First-principles data

BaLiP (P6_3/mmc), carriers: electrons
functional: full matrix elements in PBEsol, on HSE06's bands
electron mobility calculated with full electron–phonon matrix elements: 53 cm²/Vs